Calculated properties

formula; space group; system; theory; atomic shift from the bulk-truncated position perpendicular to the vicinal plane (positive toward the vacuum) [Å]; average change from bulk in the lengths of bonds to neighboring atoms [%]; occupied d-band center relative to the Fermi level [eV]
TiN; Fm-3m; open step along [11-2] on the Ti-ended (111) surface, unreconstructed, one layer high, from the vicinal (243) surface with terraces 8.9 Å wide, second lowest-energy edge termination in PBEsol at midway chemical potentials, whose least coordinated atom is Ti with 2 neighbours, stoichiometric, for the Ti atom with 2 neighbours within 2.53 Å; DFT-PBEsol; -0.19; -7.2; -2.16